Calculated properties

PBEsol run on Co4Zn (I4/m, tetragonal) finished: magnetic moment per atom = 1.19 Bohr magnetons per atom
HSE12 run on 1T-chromium disulfide finished: magnetic moment per atom = 0.71 Bohr magnetons per atom
PBEsol run on CrNTi2 (R-3m, rhombohedral), cell parameters taken from Zr2CrN finished: magnetic moment per atom = 0.70 Bohr magnetons per atom
HISS run on CuEu2P2Pd (P-6m2, hexagonal) finished: magnetic moment per atom = 2.31 Bohr magnetons per atom
PBEsol+U+SOC run on FeCuC5N6O (I4mm) finished: magnetic moment per atom = 0.07 Bohr magnetons per atom
rev-vdW-DF2 run on CTa2V (P63/mmc, hexagonal), cell parameters taken from Ta2AlC finished: magnetic moment per atom = 0.12 Bohr magnetons per atom
LDA run on MnRhSnTi (F-43m, cubic), cell parameters taken from TiMnRhGe finished: magnetic moment per atom = 0.00 Bohr magnetons per atom
WC run on FeMoV2 (F-43m, cubic) finished: magnetic moment per atom = 0.14 Bohr magnetons per atom
HSE06 run on AsBaMn (P4/nmm, tetragonal), cell parameters taken from BaMnP finished: magnetic moment per atom = 1.31 Bohr magnetons per atom
OFR2 run on Al2Mn7 (P-3m1, trigonal) (remark: doubtful) finished: magnetic moment per atom = 0.28 Bohr magnetons per atom
HSE06 run on Fe2La2O3S2 (I4/mmm, tetragonal) finished: magnetic moment per atom = 0.89 Bohr magnetons per atom
PBEsol run on AgInMn2Te4 (I-42m, tetragonal) finished: magnetic moment per atom = 0.00 Bohr magnetons per atom
rev-vdW-DF2 run on CoNiS2 (P-4m2, tetragonal) (remark: not the ground state) finished: magnetic moment per atom = 0.05 Bohr magnetons per atom
PBEsol run on Ba2CoCu2O2S2 (I4/mmm, tetragonal) finished: magnetic moment per atom = 0.23 Bohr magnetons per atom
HISS run on BaCo2Sb2 (I4/mmm, tetragonal), cell parameters taken from BaRh2Sb2 (remark: doubtful: the cell isn't fully relaxed) finished: magnetic moment per atom = 0.97 Bohr magnetons per atom
r²SCAN run on Fe2Nb3Pd (P4/mmm, tetragonal) (remark: doubtful: the cells may be in different spin or electronic states, so their differences needn't come from the stated change) finished: magnetic moment per atom = 0.45 Bohr magnetons per atom
MS0 run on Ca3FeNb2O9 (P-3m1, trigonal) finished: magnetic moment per atom = 0.15 Bohr magnetons per atom
WC run on L21 AlCo2Nb finished: magnetic moment per atom = 0.47 Bohr magnetons per atom [measured: saturation moment per atom 0.338 μB (L2_1)]
HSE06 run on CuF4Mg (P21/c, monoclinic), cell parameters taken from MgAgF4 finished: magnetic moment per atom = 0.17 Bohr magnetons per atom
LDA run on CrIr5 (Cmmm, orthorhombic) finished: magnetic moment per atom = 0.13 Bohr magnetons per atom
PBEsol run on BaEu4Y (P4/mmm, tetragonal) finished: magnetic moment per atom = 5.01 Bohr magnetons per atom
LDA run on CoIn (Pm-3m, cubic) finished: magnetic moment per atom = 0.08 Bohr magnetons per atom
r²SCAN run on B2 MnNi (Pm-3m, cubic), +1.6% strain applied along the [110] axis finished: magnetic moment per atom = 2.41 Bohr magnetons per atom
LDA run on CaCrF6 (R-3m, rhombohedral) finished: magnetic moment per atom = 0.25 Bohr magnetons per atom